Computed values

Calculations on CO on unpassivated amorphous Al2O3 (coverage 0.90 per nm², intact) with HSE06-D3//r2SCAN+rVV10 (remark: not checked against measurements; one small patch, and a learned potential made the glass) yield a binding energy to the surface (negative if bound) of -0.60 eV.
With PBEsol, we obtain for the band of the torsion of OH bonded to Si (one mode per cell) at the reacting site before the step Hf-O-H* + AlMe3 → Hf-O-AlMe2* + CH4 (earlier: HfCl4 binds at O-H and loses Cl as HCl, then H2O replaces the grafted group's Cl with OH, releasing HCl (three times)) on SiO2(101) (α-cristobalite, 4.9 single silanols/nm²) (1.6 nm² cell) (remark: not checked against measurements) an IR intensity per cell with the field normal to the surface of 2.3 km/mol.
With transition-state theory on r2SCAN+rVV10, we obtain for the reaction Se-Se + H2O → Se-OH + H-Se of one molecule with one Se-Se bond in As2Se3 with an amorphous structure (at one 2.37 Å bond picked as typical, with the attacked Se bonded to 1 Se and 1 As, and the leaving Se to 1 Se and 1 As at an angle of 101° to the bond) (remark: not checked against measurements; a learned potential made the glass; no tunnelling or back reaction) a pre-exponential factor including the ZPE term at 25 °C (log10 of the value in s⁻¹) of 14.4, an intrinsic rate constant at 400 °C with the molecule in place at the bond (log10 of the value in s⁻¹) of 0.1, a common logarithm of the rate per bond in s⁻¹ at sorption equilibrium with 1 bar of gas at 400 °C of -5.3, a pre-exponential factor including the ZPE term at 400 °C (log10 of the value in s⁻¹) of 13.0, an intrinsic rate constant at 900 °C with the molecule in place at the bond (log10 of the value in s⁻¹) of 5.2 and a common logarithm of the rate per bond in s⁻¹ at sorption equilibrium with 1 bar of gas at 900 °C of -0.7.
With all-electron r2SCAN ΔSCF on r2SCAN+rVV10 geometries, we obtain for a C atom (bonded to 3 H and Sb; one of 3 alike) of gaseous trimethylantimony (SbMe3) (isolated molecule) (remark: its lab check passed, but lacked some of these elements) an EB(C 1s) − EB(C 1s of C bonded to 4 H in gas-phase CH4) of -1.07 eV.
With r2SCAN on r2SCAN+rVV10 geometries, we obtain for a surface Co atom (bonded to 9 Co, and to Ru of the adsorbate; level with the adsorbate-free surface's top heavy atom; one of 3 alike) beside intact adsorbed RuCp2 on adsorbate-free Co(0001) (coverage 1.19 per nm²) (remark: partly dissociated, with a bond stretched by over 18%; at best metastable, as a reacted form is lower) a ground-state Bader charge of Co of 0.00 e, a Bader charge on Co in the core-hole state, including the charge of the hole of -0.11 e, a ground-state local spin moment of Co of 1.81 μ_B, a local spin moment of Co in the presence of the core hole of 0.45 μ_B and an initial-state Co 2p3/2 CLS range over like atoms (max − min) of 0.19 eV.
Calculations on an ordered monolayer of the thiol C6H6S (R-SH → RS* + H*, R = phenyl, H* on a surface anion) on clean AlN(10-10) (2.59 molecules per nm², 2 per cell) with r2SCAN+rVV10 on rev-vdW-DF2 geometries (remark: this kind of calculation missed its lab check; such changes were mostly too negative) yield a work function change upon coating (vacuum level shift, no band bending) of -0.61 eV.
Calculations on an O atom (bonded to 2 In and 2 Zn at 1.89 to 2.30 Å) in amorphous In-Zn-O with In:Zn = 1:2 (defect-free, quenched sample 7) with r2SCAN with semicore states (remark: such values missed their lab check; a learned potential made the glass) yield a nuclear quadrupole coupling constant C_Q of ¹⁷O of -2.09 MHz.
Calculations on the reaction HF(g) → HF(surface, split or whole) on β-Si3N4(10-10) with 4.5 NH2 and 4.5 NH per nm², after adsorbing 0.8 HF per nm² (1.32 nm² cell) with RPBE//r2SCAN+rVV10 (remark: not checked against measurements) yield an integral reaction energy at this coverage, averaged from zero coverage of -1.31 eV.
Calculations on the gas-phase dissociation Ni(OH)(iPr-amd) → Ni(OH) + iPr-amd (iPr-amd: N,N'-diisopropylacetamidinato) with ωB97M-V//ωB97X-D3(BJ) (remark: not checked against measurements) yield a BDE(0 K) of 3.73 eV.
With r2SCAN with half a core hole, we obtain for an O atom (neighbours Zn at 1.99 Å (which has 3 O), Ga at 1.99 Å (5 O), Ga at 2.05 Å (5 O), In at 2.20 Å (6 O); 2.74 Å from the defect) at an O vacancy (charge 0; the missing O was bonded to 1 Ga and 2 Zn; nearest metals Ga at 1.5 Å, Zn at 1.7 Å, Zn at 1.9 Å, Ga at 2.7 Å and Ga at 2.7 Å) in amorphous InGaZnO4 (cooled at 270 K/ps) (1 eV broadening, energy scale calibrated to ZnO's measured peak) (remark: such values missed their lab check; a learned potential made the glass; includes a lasting rearrangement of the glass) a leading-edge position of the O K-edge XAS at σ_abs = 0.25 Mb of 532.59 eV, an O K-edge XAS intensity-weighted average energy (IWAE, 528–548 eV) of 538.52 eV, an energy of the 1st of 3 peaks in the oxygen K-edge X-ray absorption spectrum of 535.4 eV, an O K-edge NEXAFS peak energy (2nd peak out of 3) of 538.7 eV and an energy of the 3rd of 3 peaks in the O K-edge XAS spectrum of 541.9 eV.
Calculations on the protolytic elimination of C2H6 from Al(C2H5)Cl2 + HCl to form AlCl3 in the gas phase with CCSD(T)//ωB97X-D3(BJ) (remark: the same calculation in ωB97M-V missed its lab check on activation energies) yield an enthalpy of the singlet transition state relative to the separated reactants at 298 K of 14.5 kJ mol⁻¹.
With r2SCAN, we obtain for a pair made of phosphorus replacing nitrogen and a nitrogen vacancy in wurtzite gallium(III) nitride (net spin 1 μB at charge +2 and 0 μB at charge +1) (remark: one charge is never the lowest (negative U); one charge would lose its carrier to a band; from an extrapolated curve; such barriers missed their lab check, and real ones can be far lower) a classical thermal barrier for electron capture from the 1D configuration-coordinate model, starting charge state +2 of 0.89 eV, an electron capture barrier from Marcus theory (initial charge state +2) of 1.30 eV and a nonradiative hole capture barrier in the Marcus approximation, charge state +1 before capture of 0.23 eV.
With RPBE//rev-vdW-DF2, we obtain for the SiH4* → SiH3* + H* step on Co/Si-terminated CoSi(100) carrying 0.6 preadsorbed 1,4-diisopropyl-1,4-diazabutadiene (iPr-dad) ligands per nm² (1.56 nm² cell, iPr-dad: 1,4-diisopropyl-1,4-diazabutadiene) (remark: not checked against measurements; an adsorbed state may be short-lived) a ΔE_rxn (species adsorbed separately) of -0.26 eV.
With LAK on r2SCAN geometries, we obtain for a Ga atom (bonded to 4 O; 3.72 Å from the defect) at interstitial H (charge -1; as a hydroxyl; nearest metals Ga at 2.4 Å, Ga at 2.4 Å, Ga at 2.9 Å, Ga at 3.3 Å and Ga at 3.4 Å) in glassy Ga2O3 (remark: such values missed their lab check; a learned potential made the glass; metals trap two of the electrons; includes a lasting rearrangement of the glass) a ⁷¹Ga C_Q of 26.6 MHz.
Calculations on the elementary step SiH2Cl2* → SiHCl2* + H* on the Ni/Si-terminated NiSi(111) surface precovered by 1.3 iPr-amd nm⁻² (1.54 nm² cell, iPr-amd: N,N'-diisopropylacetamidinate) with r2SCAN+rVV10//rev-vdW-DF2 (remark: the same calculation in rev-vdW-DF2 missed its lab check on clean surfaces' barriers; the saddle is mainly another motion than the bond's breaking) yield a reaction barrier measured from the adsorbed reactant of 0.19 eV, an activation energy of the reverse reaction from the separately adsorbed products of 1.49 eV and a transition-state energy referenced to the vapor-phase reactant of -0.36 eV.
With r2SCAN, we obtain for Ti solute atom at the [1-10]-axis Σ3 symmetric tilt CSL boundary on the (112) plane of bcc W (one solute atom per 0.74 nm²) (remark: only its sign was checked against measurements) a change in ideal work of separation per segregant atom, Rice-Wang thermodynamic model, segregant at its most favourable site on either fracture surface (negative if embrittling) of -0.46 eV and a ΔW_sep per unit area with the solute on its preferred fracture surface, at the most stable site of -0.10 J m⁻².
With PBEsol ΔSCF on r2SCAN+rVV10 geometries, we obtain for a C atom (in a molecule with no bond to the surface; bonded to H, 2 C and Hf; one of 5 alike) of intact adsorbed HfCp(NMe2)3 on Si(100)-(2×1), with one OH and one H on each dimer, and every OH on the same side of the row (coverage 0.85 per nm²) (remark: not checked against measurements; the surface is metastable, as it has a lower form) a C 1s ΔBE relative to C bound to H, 2 C and Hf in gaseous CpHf[N(CH3)2]3 of -0.25 eV.
With B2GP-PLYP-D3(BJ)//ωB97X-D3(BJ), we obtain for gaseous LaCp2Br (name: bromobis(cyclopentadienyl)lanthanum) (remark: not checked against measurements) a vertical ionization energy of 8.54 eV, an adiabatic ionisation energy of 8.09 eV, a vertical electron affinity of 0.60 eV, an EA (adiabatic) of 0.72 eV and an anion VDE of 0.73 eV.
With r2SCAN+rVV10, we obtain for polar o-HfO2 with 12.5% of the cations replaced by Ce (clamped to the polar phase's (001) plane at +2% biaxial strain, in its own lowest orientation, one quasi-random Hf28Ce4O64 cell) an average QTAIM atomic charge of Ce of 2.42 e, an average QTAIM atomic charge of Hf of 2.73 e and an average QTAIM atomic charge of O of -1.35 e.
With PBEsol, we obtain for SiC (P63mc) (6H polytype, in tension along [0001], other stresses relaxed) a true stress at 1% tensile strain of 5.24 GPa, a true stress at 2.5% tensile strain of 12.7 GPa, a true stress at 5% tensile strain of 24.0 GPa, a true stress at 7.5% tensile strain of 33.6 GPa, a true stress at 10% tensile strain of 41.0 GPa and a true stress at 12.5% tensile strain of 46.1 GPa.
Calculations on phosphorus replacing indium in InAl3As4 (P-43m, No. 215) (an ordered alloy) with DD-RSH-CAM yield a (2+/+) level relative to the valence band maximum of 0.92 eV, a (2+/+) level's depth below the conduction band minimum of 1.33 eV, a (+/0) level relative to the valence band maximum of 1.29 eV, a donor ionization energy (+/0) of 0.96 eV, an acceptor ionization energy (0/-) of 1.91 eV and a (0/-) level's depth below the conduction band minimum of 0.35 eV.
Calculations on MoS2 (P63/mmc) (2H polytype, in tension along [0001], other stresses relaxed) with r2SCAN+rVV10 yield a volume change at 11.3% tensile strain of 11.0 %, a volume change at 11.9% tensile strain of 11.6 %, a volume change at 12.5% tensile strain of 12.2 %, a volume change at 13.1% tensile strain of 12.8 %, a volume change at 13.8% tensile strain of 13.4 % and a volume change at 15% tensile strain of 14.7 %.
With r2SCAN, we obtain for a Ga atom (bonded to 4 O; 2.92 Å from the defect) at an O vacancy holding one H (charge -1; as H on metal; the missing O was bonded to 3 Ga; nearest metals Ga at 1.8 Å, Ga at 1.8 Å, Ga at 2.0 Å, Ga at 3.3 Å and Ga at 3.6 Å) in amorphous In-Ga-O with In:Ga = 1:5 (remark: not checked against measurements; a learned potential made the glass; metals trap two of the electrons, and in HSE06 such forms are almost never as stable as charge +1; without the cell's charged background, about 0.2 eV higher per unit of positive charge; with the core hole its sign may differ) an initial-state Ga 1s core-level shift (CLS) from the mean Ga binding energy in the defect-free film of -0.15 eV and an initial-state chemical shift of the Ga 1s XPS binding energy from the same atom's defect-free value of -0.11 eV.
Calculations on F interstitial near the Si(001) interface with Si4O5N2 (0.6 Å into the amorphous Si4O5N2 from interface 2, bonded to 1 Si at charge +1, bonded to 1 Si at charge -1, Fermi level at the VBM of Si, against F2 molecules) with HSE06 (remark: one site in one model; includes a wider rearrangement of the stack; not checked against measurements) yield an E_f (q = +1) of -4.04 eV.